* SrInBi [P3m1]: PET-OMat-S (machine-learned potential) V/N 36.0 A^3/atom